## 2H-silicon carbide, from an initial WZ structure
DFT-PBE results
remark: doubtful: it includes the strain energy of another functional's geometry
relative energy vs. the P3m1 polymorph: 3.91 meV atom⁻¹